Simulation summary

| Compound | Symmetry | System | Theory | Remark | Result |
|---|---|---|---|---|---|
| InCl₃ adsorbed on Cl-terminated Si(100)-(2×1) with one Cl per dimer atom | - | coverage 0.85 per nm², intact | ωB97M-V//r²SCAN+rVV10 | not checked against measurements; counts from the monomer, though the vapour can be largely dimers | ΔE_ads (negative means binding) -0.53 eV |
| rutile TiO2 with 4 Zr for Ti in 8 formula units | - | one quasi-random cell, stress-free, space group Cm | r²SCAN+rVV10 | not checked against measurements; its symmetry isn't settled | O weight at the valence band maximum (VBM) 0.99; Ti contribution to the conduction band minimum 0.89; O contribution to the conduction band minimum 0.07; Zr contribution to the conduction band minimum 0.05 |
| an adlayer of atomic N on Ni/Si-terminated NiSi(010) (axes b < a < c) | - | 1.16 nm² cell | r²SCAN+rVV10//rev-vdW-DF2 | not checked against measurements; the surface itself rearranges; lies above a mixture of thinner and denser layers in rev-vdW-DF2 | ΔE_f per adsorbate at 14.7 nm^-2 vs. N₂(g), mean -0.51 eV |
| hydroxylated monoclinic HfO2(-111), with 2.3 terminal OH and 2.3 bridging OH per nm² | - | Si atom (bonded to 3 O and C, and to O of the surface) of intact adsorbed (3-aminopropyl)triethoxysilane, coverage 0.76 per nm² | PBEsol ΔSCF on r²SCAN+rVV10 geometries | not checked against measurements; partly dissociated, with a bond stretched by over 18%; a bond of the surface opens | core-level Si 2p3/2 binding-energy shift (relative to Si bonded to 3 O and C in gaseous APTES) -0.21 eV |
| hydroxylated α-Al₂O₃(0001) termination with 15.3 μ-OH/nm² | - | surface O atom (bonded to 2 Al, and to Hf of the adsorbate; accepting an H bond from O; level with the adsorbate-free surface's top heavy atom) beside the adsorbed product of the step O-H* + HfI4 → O-HfI3* + HI, coverage 0.73 per nm² | PBEsol ΔSCF on r²SCAN+rVV10 geometries | its lab check passed, but had no case like this; the product may have lower forms | O 1s binding energy (referenced to the vacuum level of the adsorbate-free surface, calibrated to one measured line) 534.25 eV; oxygen 1s core-electron binding energy shift (ΔCEBE) from the same level in the substrate -0.09 eV |
| gas-phase dissociative ionization e⁻ + Ir(hfac)(C2H4) → Ir(C2H4)⁺ + hfac + 2 e⁻ | - | hfac: hexafluoroacetylacetonato | PBE0-D3(BJ)//ωB97X-D3(BJ) | not checked against measurements | thermochemical threshold at 0 K 11.46 eV |
| a 4-layer stack of BN in Ab Ba Ab Ba stacking | - | sites lettered from the bottom, anions in capitals | rev-vdW-DF2 with spin-orbit coupling | not checked against measurements | fraction of the CBM probability density in layer 1 from the bottom 12 %; fraction of the CBM probability density in layer 2 from the bottom 38 %; fraction of the CBM probability density in layer 3 from the bottom 38 %; fraction of the CBM probability density in layer 4 from the bottom 12 % |
| Mo substituted at the W position in non-crystalline W₂N | - | mean over sites | PBEsol on r²SCAN geometries | not checked against measurements; a learned potential made the glass; sites were chosen for an easy hop of the host's atom | E_b(solute–V_W), neighbouring pair, positive for attraction 0.02 eV; activation barrier for a jump into an adjacent vacant W site 1.41 eV; activation energy offset from tungsten self-diffusion by vacancy hopping (migration energy difference minus vacancy binding energy) -0.20 eV |
| CH₃CHCH₂* on γ-TiAl(110) with Al termination | - | - | rev-vdW-DF2 | this method missed its lab check on binding energies | G_ads (harmonic), 10 Pa, 200 °C 0.74 eV; G_ads (harmonic), 10 Pa, 300 °C 0.97 eV; G_ads (harmonic), 10 Pa, 400 °C 1.19 eV |
| a-InGaZnO (In:Ga:Zn = 2:1:2) | - | O atom (bonded to 1 In and 2 Zn at 1.85 to 2.11 Å), defect-free, quenched sample 4 | LAK on r²SCAN geometries | such values missed their lab check; a learned potential made the glass | C_Q(¹⁷O) 4.82 MHz |
| (110)-oriented SrTiO₃/CaZrO₃ perovskite superlattice | - | 1 and 1 cation planes in turn, stress-free, space group Ccc2, pseudocubic axes a ≤ b | PBEsol on r²SCAN+rVV10 geometries | this method missed its lab check | optical dielectric constant ε_opt (E ∥ a) 5.11; high-frequency relative permittivity ε_∞ in the b direction 5.11; electronic (ion-clamped) permittivity along c 4.82 |
| heterostructure of monolayer MoS₂ on polar monolayer CuInP₂Se₆ | - | 2×2 on 1×1 cells, the polar layer strained to fit, the polar layer's dipole away from MoS2, which lies on its side without the Cu | HSE06 on r²SCAN+rVV10 geometries | not checked against measurements | computed bandgap energy 2.14 eV |
| 3C-SiC:Bi (F-43m, 1.56% of C sites, [Bi] = 7.6×10²⁰ cm⁻³) | - | periodic array of neutral dopants, at the undoped r2SCAN lattice, no spin-orbit coupling | LAK on r²SCAN geometries | not checked against measurements; the mass is rough, as the band is strongly mixed | band velocity renormalization v/v_undoped at the Fermi surface (corrected for Brillouin-zone folding) 1.03 |
| (111)-oriented SrTiO₃/SrSnO₃ perovskite superlattice | - | 2 and 2 cation planes in turn, stress-free, space group Pc, pseudocubic axes a ≤ b ≤ c, single domain at 0 K and fixed strain | DFT-LDA | the same calculation in r2SCAN+rVV10 missed its lab check; omits the quantum motion that keeps real SrTiO3 non-polar | orientationally averaged static dielectric constant 47.2; cross-plane static dielectric constant κ 31.7; static dielectric constant along a 45.7; static κ along the b axis 47.9; static k value in the c direction 47.9 |
| aqueous conversion of [Co(C2H2O2S)(H2O)4] (octahedral, quartet, ligand bound by 1 carboxyl O and 1 thiol S) to [Co(C2H2O2S)(H2O)5] (octahedral, quartet, ligand bound by 1 thiol S) | - | balanced by liquid water; ligand, in any protonation state: thioglycolate | r²SCAN-D4/SMD//B3LYP-D4 with no outer waters | not checked against measurements | standard free energy change ΔG° at 25 °C 26.5 kJ/mol |
| Al | - | Cr_Al center | r²SCAN | - | local magnetic moment on the solute atom 3.0 μ_B; ΔM_tot (defective minus pristine cell) 3.2 μ_B |
| Ce-doped tetragonal ZrO₂ (P42/nmc) with 12.5% of the cation sites substituted | - | clamped to the polar phase's (111) plane at 0% biaxial strain, in its own lowest orientation, one quasi-random Zr28Ce4O64 cell | r²SCAN | the same calculation in r2SCAN+rVV10 missed its lab check | one third of the trace of the static dielectric tensor at fixed strain 54.9; out-of-plane static dielectric constant (constant strain, fourfold axis ~55° from the surface normal) 54.8; minimum principal static dielectric constant (clamped, constant strain) 20.4; intermediate principal component of the static permittivity tensor (clamped) 71.1; largest eigenvalue of the static dielectric tensor at fixed strain 73.2 |
| surface reaction CHCHO_ads → CHCO_ads + H_ads on single-crystal W(110) | - | - | RPBE//rev-vdW-DF2 | not checked against measurements | reaction energy relative to isolated adsorbed species, without coadsorbate interactions -0.69 eV |
| adsorbate-free Ru(0001) | - | C atom (in C3H9Si; bonded to 3 H and Si; one of 3 alike) of the adsorbed product of the step SiMe3(NMe2) → SiMe3* + NMe2*, coverage 0.99 per nm² | RPBE ΔSCF on r²SCAN+rVV10 geometries | not checked against measurements; the product may have lower forms | C 1s binding energy plus the adsorbate-free surface's work function, minus the 1s binding energy of C bonded to 3 H and one Si in gas-phase Me3SiNMe2 -1.42 eV |
| gaseous Zr(OEt)⁻ | - | triplet, anion of: ethoxozirconium | ωB97X-D3(BJ) | - | zero-point vibrational energy (ZPVE) 1.878 eV |
| bare Cu₂O(111) surface | - | reaction Cu* + SiF4(g) → [1 Si in Cu's place, with 3 F adsorbed]* + CuF(g) at a top Cu atom (originally bonded to 1 O), 1.24 nm² cell | RPBE//r²SCAN+rVV10 | not checked against measurements; a state may be metastable; another spin state is close in energy; its electronic state is in doubt; the new atom lies far from the old one's site | reaction energy ΔE of the surface conversion 2.02 eV |
| aqueous-phase [Si(C₆H₅O₃)(OH)₃] | - | tetrahedral, singlet, ligand bound by 1 phenolic O; ligand, in any protonation state: maltolate | ωB97M-V/SMD//B3LYP-D4 with 12 explicit outer waters | - | net intrinsic atomic orbital charge of the outer-sphere water molecules 0.04 e |
| gaseous HCl | - | 10 Pa in 100 Pa of N2 | unimolecular rate theory on ωB97M(2)//PBE0-D3(BJ) | the same calculation in ωB97M-V missed its lab check on main-group rates | upper bound on the total one-step unimolecular decomposition rate constant, as log10(k/s⁻¹), at 100 °C -52.5; upper bound on the total one-step unimolecular decomposition rate constant, as log10(k/s⁻¹), at 200 °C -40.0; upper bound on the total one-step unimolecular decomposition rate constant, as log10(k/s⁻¹), at 300 °C -31.8; upper bound on the total one-step unimolecular decomposition rate constant, as log10(k/s⁻¹), at 400 °C -26.1 |
| N1 Ta1 | P-6m2, no. 187 | randomly distributed substitutional Al on Ta sites, 11.8 per 100 lattice sites, or 24% of the Ta sites, atoms at rest, averaged over directions | r²SCAN + Kubo-Greenwood on PBEsol geometries | not checked against measurements; unreliable and perhaps mostly an artifact, as the method gives even the perfect crystal a sizable resistivity; the host has few or slow carriers, so it may be off severalfold | electrical resistivity in the T → 0 limit 447 uOhm cm; residual electrical resistivity normalized by defect concentration 38 μΩ cm per % of sites |